Q: What does transition-state theory on optB88-vdW//r2SCAN+rVV10 give for the reaction Ru(tmm)(CO)3 → Ru(tmm)(CO)2* + CO (Ru(tmm)(CO)3 = tricarbonyl(trimethylenemethane)ruthenium) at a full inhibitor layer of pivalic acid (bound by tBuCOOH + OH* → C5H9O2* + H2O; 2.8 per nm²) on amorphous SiO$_{2}$ surface with an OH density of 4.1 nm⁻² (1.45 nm² surface unit cell, gas-phase pressure of 10 Pa) (remark: not checked against measurements; one patch of a glass that a learned potential made; the slab has a lower form; with estimated vibrations)?
A: The log10 of the rate constant of the reaction from the adsorbed state in s⁻¹ (250 °C) is -12.1.